At the r²SCAN level, orthorhombic ScTi₃V₄W₄B₈C₄ (Amm2) shows an atomic volume of 10.2 Å3/atom.